Computed values

| Compound | Symmetry | Case | Method | Remark | Result |
|---|---|---|---|---|---|
| (110)-oriented Zr₄CN₃ surface | P4/mmm | 4.6-Å-thick slab | rVV10 | - | DOS within ~0.2 eV of EF 0.482 states/eV per atom |
| W2Mo7Pt3 | Pm | neutral Pt-on-Mo antisite (site 1 of 4), 24-atom cell | HSE06 hybrid DFT | - | DOS within ~0.4 eV of EF 0.579 states/eV per atom |
| HfZr2Ti3Sn3 | Amm2 | - | BLYP | doubtful: it includes the strain energy of another functional's geometry | enthalpy of formation -0.22 eV atom⁻¹ |
| CdSnSb2 | - | (110) film, about 14 Å thick, with Bi for the outermost Sb | HSE06 hybrid DFT | - | calculated energy gap 0.60 eV |
| (010)-oriented SrPtCuAl₅ surface | Imm2 | 14.6-Å-thick slab | HSE06 hybrid DFT | doubtful: it includes the strain energy of another functional's geometry | surface energy γ 1.29 J/m2 |
| (100)-oriented Ag₂S₃ surface | Fdd2 | 9.0-Å-thick slab | DFT (PBEsol) | - | electron affinity (EA) 4.72 eV |
| SrAg3Ga | I4mm | (100) surface, 4.7 Å film | r2SCAN meta-GGA | - | workfunction 3.42 eV |
| Hg2MgCd5Te8 | Pm | - | PET-OMat-S (machine-learned potential) | - | mean atomic volume 36.3 Å³ per atom |
| (010)-oriented InGaAl₃Sb₅ surface | Cm | 4.4-Å-thick slab | DFT (PBEsol) | - | electron affinity (EA) 3.76 eV |
| CaMg₃Ti₄O₁₂ | Pm | - | rigid-ion Morse (force field) | - | bulk modulus B0 182 GPa |
| BaMgO₂ | P4/nmm | - | PBEsol+D3 | - | calculated largest gap near EF 2.762 eV; calculated highest occupied to lowest unoccupied eigenvalue gap 2.762 eV |
| Pt2Sn | I4/mmm | (100) surface, 3.9 Å film | HSEsol | doubtful: it includes the strain energy of another functional's geometry | surface energy γ 1.56 J/m2 |
| ZrPt₂Se₅Te | Cm | isolated sheet, 2L | rVV10 | - | reciprocal of the direction-averaged inverse hole effective mass 0.515 m_0 |
| InCrBF₆ | P1 | O at the F position (site 4 of 6), O doping level: 8.33% | DFT (PBEsol) | - | calculated largest gap near EF 0.504 eV; calculated highest occupied to lowest unoccupied eigenvalue gap 0.000 eV |
| Mg₃HfAu₄ | P4/mmm | Cd at the Mg position (site 1 of 2), 1 out of 12 | DFT (PBEsol) | - | DOS within ~0.4 eV of EF 0.454 states/eV per atom |
| CaPd2Sn | Pna21 | (100) surface, 11.2 Å film | MACE-MPA-0 (machine-learned potential) | - | surface energy γ 0.83 J/m2 |